First-principles data

PtPd5Cu6 (Cmmm) by PET-OMat-S (machine-learned potential) → volume 13.6 Å^3/atom
CaPt3Sc2 (P4/mmm, #123), substitutional Ag impurity at the Pt site (14-fold site), 1/12 substitution by HSE06 → DOS within ~0.4 eV of EF 0.444 states/eV per atom
Ta3Si5C8 (Pm), neutral Ta vacancy (site 2 of 3), 32-atom cell by r2SCAN+SOC → DOS within ~0.4 eV of EF 0.186 states/eV per atom
In2RuY6 (P31m, #157) by HSEsol → DOS within ~0.4 eV of EF 0.906 states/eV per atom
YIrZn (Cmcm) by HSE12s → DOS within ~0.4 eV of EF 0.395 states/eV per atom
CuScSrTe3 (Cmcm, #63), (110)-oriented surface, film thickness 12.1 Å by PBEsol → ionisation energy 4.46 eV
gamma-H2V, neutral H-site vacancy, vanadium-rich, 24 atoms/cell by SevenNet-l3i5 (machine-learned potential) → E_f 0.32 eV
Cd2MgS3 (Cm, #8), neutral S-site vacancy (site 3 of 6), 36-atom simulation cell, with respect to the elemental phases by PBEsol → E_f 2.89 eV
O6Ta2W (P4_2/mnm, #136) by PBEsol → volume 11.4 Å^3/atom
Ag2HgGeSe2Te2 (Fmm2), (110) surface, 9.2 Å film by r2SCAN → conduction band minimum below the vacuum level 4.21 eV
Ag2In2S3Te (C2, #5) by r2SCAN → me* 0.11 m₀
L21 AlCo2Nb, substitutional Cu impurity at the Co site, Cu doping level: 25% by PBEsol → DOS within ~0.4 eV of EF 0.552 states/eV per atom, spin polarisation near the Fermi level -7.45 %, net magnetic moment of the simulation cell (spin only) 2.267 μB, largest local spin magnetic moment μ_spin 1.190 μB
YHf4Ru5 (P4/mmm), (110) surface, 4.6 Å film by HSE03 → DOS within ~0.2 eV of EF 0.738 states/eV per atom
AgCl6Fr2Sc (Fm-3m, #225) by TPSS → orientationally averaged effective hole mass (harmonic average) 0.983 m₀
Sc5Sb4Se (Immm), neutral Se-on-Sb antisite (site 2 of 2), 30-atom cell, from the pure elements by PET-OMat-S (machine-learned potential) → E_f -1.25 eV
CaGa5Ru2 (C2/m, #12) by r2SCAN+D3(BJ)-ATM → calculated Eg 0.00 eV